DFT results

HSE06 run on monoclinic ordered La₃PSe₁.₅S₀.₅ [#5] finished: electronic DOS in a window of about ±0.4 eV centered on the Fermi energy = 0.368 states/eV per atom
rSCAN run on RuRh [P4/mmm] finished: electronic DOS in a window of about ±0.4 eV centered on the Fermi energy = 1.075 states/eV per atom
BEEF-vdW run on trigonal InAl₅As₆ [#162], -3% strain applied along the [11̄00] axis finished: electronic DOS in a window of about ±0.4 eV centered on the Fermi energy = 0.317 states/eV per atom, strain energy Es = 3.678 meV atom⁻¹, uniaxial stress (tension positive) = -2.189 GPa
HSE06 run on trigonal ordered Sn₀.₅Ge₀.₅Pb₂ [#156] finished: electronic DOS in a window of about ±0.4 eV centered on the Fermi energy = 0.201 states/eV per atom, Hill-averaged shear modulus GH = 12.23 GPa, polycrystalline Young's modulus (Hill) = 32.80 GPa, elastic constant C11 = 51.03 GPa, elastic constant C12 = 21.86 GPa, elastic constant C13 = 27.57 GPa
TM run on orthorhombic CrVB₄ [#47] finished: electronic DOS in a window of about ±0.4 eV centered on the Fermi energy = 0.424 states/eV per atom, DOS spin polarization near EF = 7.91 %, highest spin moment of any atom = 1.314 μ_B
LDA run on Y4AsBiSb2 [Cmmm] finished: electronic DOS in a window of about ±0.4 eV centered on the Fermi energy = 0.180 states/eV per atom, Y₄AsSb₃–Y₄AsBi₃ mixing energy (Cmmm endmembers as reference) = -6.729 meV atom⁻¹
r2SCAN+SOC run on hexagonal MoTiW₂Te₈ [#187] finished: electronic DOS in a window of about ±0.4 eV centered on the Fermi energy = 0.221 states/eV per atom
r2SCAN+SOC run on orthorhombic Al₆PdCuSr₂ [#38] finished: electronic DOS in a window of about ±0.4 eV centered on the Fermi energy = 0.383 states/eV per atom, SrPdAl₃–SrCuAl₃ mixing energy (I4mm endmembers as reference) = -1.341 meV atom⁻¹
LDA run on tetragonal ordered Ta₀.₅Nb₂.₅Ru [#139] finished: electronic DOS in a window of about ±0.4 eV centered on the Fermi energy = 0.720 states/eV per atom
PBEsol run on cubic InAgZr₆ [#200] finished: electronic DOS in a window of about ±0.4 eV centered on the Fermi energy = 0.959 states/eV per atom, Hill-averaged shear modulus GH = 55.54 GPa, polycrystalline Young's modulus (Hill) = 142.6 GPa, elastic constant C11 = 212.9 GPa, elastic constant C12 = 58.65 GPa, elastic constant C44 = 44.49 GPa
MN12-L run on AlB2 [P6/mmm] finished: electronic DOS in a window of about ±0.4 eV centered on the Fermi energy = 0.114 states/eV per atom
BLYP run on orthorhombic barium monosilicide (BaSi) [#62] finished: electronic DOS in a window of about ±0.4 eV centered on the Fermi energy = 0.430 states/eV per atom